## Hf1 N2 Nb2 W1 in P4mm
DFT (PBEsol) results
density of states within about 0.4 eV of the Fermi level: 0.675 states/eV per atom

## Pt2 Sc1 Sr1 Zn1 in I4̄m2, neutral oxygen at an interstitial site, simulation box of 25 atoms
r2SCAN meta-GGA results
density of states within about 0.4 eV of the Fermi level: 0.454 states/eV per atom

## Ba1 F6 Mo1, (112̄0) surface slab, slab thickness of about 11 Å, surface indexed in the ordered cell
HISS results
largest spin moment on one atom: 1.309 μB

## F2 Ra2 Te1 in I4/mmm, arsenic-on-tellurium substitution, substituted fraction x = 1/5
DFT-LDA results
net spin moment of the cell: 1 μB
largest spin moment on one atom: 0.583 μB

## (101̄1) Mg3 Zr2 surface in R3̄m, 11.0 Å slab
DFT (PBEsol) results
surface energy: 1.17 J/m2

## (010) Al2 Au2 Zn1 surface in Pmmn, 6.5 Å slab
r2SCAN+D3(BJ) results
work function: 4.54 eV

## clinopyroxene MgGeO₃ in C2/c, phosphorus-on-oxygen substitution (site 2 of 3), substituted fraction x = 1/24
DFT-LDA results
remark: doubtful: it includes the strain energy of another functional's geometry
substitution energy: 7.07 eV

## Mo1 Nb2 Se6 in C2/m, atomically thin sheet, N = 2 layers
rVV10 results
work function: 5.37 eV

## (100) ordered Sr₃In₀.₅Al₀.₅ surface in I4/mmm, 14.3 Å slab
DFT-LDA results
remark: doubtful
density of states within about 0.2 eV of the Fermi level: 0.946 states/eV per atom

## Zr2MoW3O16 in P1
DFT (PBEsol) results
onset of strong absorption (10 per μm): 3.340 eV
reflectance at 589 nm: 19.86 %
refractive index at 589 nm: 2.608
extinction coefficient at 589 nm: 0.000
refractive index at 193 nm: 1.995
extinction coefficient at 193 nm: 1.296

## Pb2SeTe in Pm, Sb substituting for Te (site 2 of 3), 1 in 6
PET-OMat-S (machine-learned potential) results
substitution energy: 1.31 eV

## Ba3 O9 W2 in R3̄c, hafnium-on-barium substitution, substituted fraction x = 1/6
DFT (PBEsol) results
substitution energy: 3.57 eV